Computed values

Q: What does PBEsol give for As/CN/P-terminated Ge(111) (1:1:1 ratio)?
A: The E_graft is 0.313 eV per site.